{"formula": "O⁻ production by DEA to gas-phase RhO(OH) with Rh(OH) as the neutral fragment", "xc": "ωB97M-V//ωB97X-D3(BJ)", "remark": "not checked against measurements; unsure, as CCSD(T) disagrees", "thermochemical onset at 0 K [eV]": 2.39}
{"formula": "gas-phase dissociative ionization e⁻ + AlMe2(NiPr2) → AlMe2 + NiPr2⁺ (rearranged) + 2 e⁻", "xc": "ωB97M-V//ωB97X-D3(BJ)", "remark": "not checked against measurements", "thermochemical onset at 0 K [eV]": 9.17}
{"formula": "CH₃CHCH/Mo(110) adsorption system", "xc": "rev-vdW-DF2", "remark": "this method missed its lab check; some starts fell apart, so it may be short-lived", "energy of formation from CH₄(g) and H₂(g) [eV]": 1.29}
{"formula": "the gas-phase dissociative electron attachment e⁻ + TeH(NEtMe) → Te(NEtMe) + H⁻", "xc": "ωB97M-V//ωB97X-D3(BJ)", "remark": "not checked against measurements", "thermochemical onset at 0 K [eV]": 1.75}
{"formula": "gaseous GaFBr2", "case": "name: dibromofluorogallium", "xc": "PBE0-D3(BJ)//ωB97X-D3(BJ)", "remark": "not checked against measurements", "IE_ad [eV]": 10.68, "VEA [eV]": 0.76, "electron affinity E(optimized neutral) − E(optimized anion) [eV]": 1.99, "vertical detachment energy of the anion [eV]": 3.19}
{"formula": "BuNH2 adsorbed on Ru(0001), with a quarter layer of O in hcp hollows (2×2)", "case": "coverage 0.99 per nm², intact", "xc": "r²SCAN+rVV10 in VASP", "remark": "not checked against measurements", "adsorption energy (negative if bound) [eV]": -1.98}
{"formula": "MoOBr₃ on Si-terminated tetragonal MoSi₂(112)", "xc": "detailed balance with unit sticking on rev-vdW-DF2", "remark": "this method missed its lab check on binding energies; some starts fell apart, so it may be short-lived", "lg(k_des/s⁻¹) at T = 200 °C": -19.3, "lg(k_des/s⁻¹) at T = 300 °C": -12.6, "lg(k_des/s⁻¹) at T = 400 °C": -7.9}
{"formula": "gas-phase dissociation 1,3-C4F6⁺ → CF2CFCCF2 + F⁺", "case": "parent molecule: hexafluoro-1,3-butadiene", "xc": "ωB97M-V//ωB97X-D3(BJ)", "remark": "not checked against measurements", "dissociation energy (T = 0 K) [eV]": 13.10}
{"formula": "Al-doped m-HfO₂ (P21/c), 12.5 cat% Al, with 3.12% compensating O vacancies", "case": "stress-free, one quasi-random Hf28Al4O62 cell", "xc": "PBEsol", "average clamped static dielectric constant": 18.1, "smallest principal value of ε_r^S (static)": 14.9, "intermediate principal low-frequency dielectric constant at constant strain, ionic plus electronic": 19.3, "maximum principal value of the clamped static dielectric tensor (constant strain)": 20.0}
{"formula": "amorphous InGaZnO4", "case": "O atom (bonded to 1 In and 2 Ga; 2.49 Å from the defect) at interstitial H (charge -1; as H on metal; nearest metals Ga at 1.9 Å, In at 1.9 Å, Ga at 3.2 Å, Ga at 3.2 Å and Ga at 3.4 Å)", "xc": "LAK on r²SCAN geometries", "remark": "such values missed their lab check; a learned potential made the glass; usually not the lowest form at this charge; includes a lasting rearrangement of the glass", "electric quadrupole coupling constant C_Q of the O-17 nucleus [MHz]": 4.36}
{"formula": "gas-phase dissociative ionization e⁻ + InMe2(NH2) → InMe(NH2)⁺ + CH3 + 2 e⁻", "xc": "ωB97M-V//ωB97X-D3(BJ)", "remark": "not checked against measurements", "thermochemical onset at 0 K [eV]": 8.98}
{"formula": "the reactant complex of the gas-phase abstraction RhCl3 + H → RhCl2 + HCl", "case": "doublet", "xc": "ωB97X-D3(BJ)", "remark": "a ground state's spin is unsure", "ΔS with respect to the free reactants at 298 K and 1 bar [J/(mol K)]": -94.8}